Calculated properties

r2SCAN molecular dynamics predicts that the fluorine recoil atom in AlF3 (α-AlF3, CN 2 (Al), 176-atom box at 0 K, [-0.58 -0.37 0.94 1] recoil 82° from the nearest neighbour bond, impact parameter 0.9 Å on the F atom 2.8 Å away along the path, one trajectory, PKA energy 18.8 eV) has a residual Al vacancy count of 0.00, a residual F vacancy count of 1, a final count of defect atoms (interstitials + shifted atoms + antisites) of 2, a N_repl (same-species replacements) of 1 and a distance between the initial and final positions of the primary knock-on atom (PKA) of 2.9 Å.